First-principles data

Within B2GP-PLYP-D3(BJ)//ωB97X-D3(BJ), the gas-phase dissociative electron attachment e⁻ + BMe2Ph → BMePh⁻ + CH3 (remark: not checked against measurements; a ground state's spin is unsure) is found to have a 0 K thermochemical limit for the reaction of 3.96 eV.

Within PBE0-D3(BJ)//ωB97X-D3(BJ), the gas-phase dissociative electron attachment e⁻ + MoCl5(OSiMe3) → MoCl5⁻ + OSiMe3 (remark: not checked against measurements) is found to have a 0 K thermochemical limit for the reaction of -1.60 eV.